First-principles data

Within PET-OMAD-S+D3(BJ) (machine-learned potential), ScNaTe2 (R3m) is found to have a lowest optical phonon at the zone centre (negative if imaginary) of 69.99 cm⁻¹.

GeZr2S3Se3 (P3m1) was studied in r2SCAN+rVV10, where its lattice constant a equals 3.659 Å, its lattice constant c equals 17.97 Å, its density equals 4.689 g/cm³, its mean distance to the nearest neighbour equals 2.569 Å, its shortest distance from Se to its first shell of neighbours equals 2.569 Å and its longest distance from Se to its first shell of neighbours equals 2.679 Å.

tantalum zinc gallium silicide (TaZnGaSi) (#119) was studied in SCAN, where its density of states within about 0.2 eV of the Fermi level equals 0.364 states/eV per atom and its mean Fermi velocity equals 4.713 10⁵ m/s.

Within HSE06+D3(BJ), lithium selenide (LiSe8) (#12) is found to have an energy of formation of -0.03 eV/atom.

LaZnGa2 intermetallic (#166) was studied in PBEsol, where its elastic constant C13 equals 48.22 GPa, its elastic constant C33 equals 103.2 GPa, its elastic constant C44 equals 58.93 GPa, its Drude plasma energy (mean over directions) equals 4.093 eV, its Drude plasma energy (in the basal plane) equals 4.139 eV and its Drude plasma energy (along c) equals 3.997 eV.

Within PET-OMat-S (machine-learned potential), ScRhPdCd intermetallic (#216) (on the lattice of ScRhNiCd) (remark: without LO-TO splitting) is found to have a top optical phonon of 228 cm-1.

Within r²SCAN, magnesium mercury beryllium sulfide (Mg2HgBe2S5) (#119) (at 1.5 GPa) (remark: without LO-TO splitting) is found to have a top optical phonon of 580 cm-1.

AgInSe2O8 (#12) was studied in DD-PBE0, where its calculated smallest direct gap equals 4.335 eV.

Within HSE06, LiInO2 (lithium indium oxide) (#156) is found to have a calculated smallest direct gap of 4.027 eV.

Within r²SCAN, In2Si2O7 (C2/m) (-1.6% uniaxial strain along [010]) is found to have an energy relative to the unstrained cell of 1.359 meV/atom and a uniaxial stress, positive in tension of -2.255 GPa.

Within MACE-MPA-0 (machine-learned potential), Ba2SrRuS6 (R-3) (remark: not the ground state) is found to have a lowest optical phonon at the zone centre (negative if imaginary) of -46.44 cm⁻¹.

Within HSEsol+SOC, indium telluride (In2Te) (#164) is found to have a lowest optical phonon at the zone centre (negative if imaginary) of 71.28 cm⁻¹.